[r2SCAN] Ba2Si5N8 (space group Pmn21) (remark: without LO-TO splitting): highest phonon wavenumber at q = 0 (without LO–TO splitting) = 1146 cm-1
[r2SCAN] SmCuS₂ (space group P2₁/c) (remark: without LO-TO splitting): highest phonon wavenumber at q = 0 (without LO–TO splitting) = 314 cm-1
[r²SCAN+rVV10] BaI₂ (space group P6̄2m) (remark: without LO-TO splitting): highest phonon wavenumber at q = 0 (without LO–TO splitting) = 112 cm-1
[r²SCAN+rVV10] AlPSe4 (space group I222) (remark: without LO-TO splitting): highest phonon wavenumber at q = 0 (without LO–TO splitting) = 472 cm-1